Simulation summary

tetragonal SrS$_3$ [P-42$_1$m, No. 113] by PET-OMAD, Reuss's bound at 300 K (on a structure that the potential relaxed and DFT didn't) → K$_R$ (300 K, MLIP) 41 GPa
triclinic RbAg(IO$_3$)$_4$ [P1, No. 1] by at 0 K, r2SCAN → largest component of the clamped Pockels tensor 18.42 pm/V, maximum clamped electro-optic figure of merit n³r 165.0 pm/V, maximum clamped electro-optic figure of merit n³r/ε (ε along the field) 18.66 pm/V